Calculated properties

| Formula | Functional | Remark | Harmonic ΔG_ads at 200 °C, 10 Pa [eV] | Harmonic ΔG_ads at 300 °C, 10 Pa [eV] | Harmonic ΔG_ads at 400 °C, 10 Pa [eV] |
|---|---|---|---|---|---|
| CH2CCH2 adsorbed on Al/Cu-terminated η2-CuAl(001) (axes b < c < a) | r²SCAN+rVV10//rev-vdW-DF2 | the same calculation in rev-vdW-DF2 missed its lab check on binding energies | -1.11 | -0.83 | -0.56 |
| CH2CNH adsorbed on Al/Ru-terminated RuAl(110) | r²SCAN+rVV10//rev-vdW-DF2 | the same calculation in rev-vdW-DF2 missed its lab check on binding energies; the slab's lower magnetic state isn't used | -1.44 | -1.16 | -0.88 |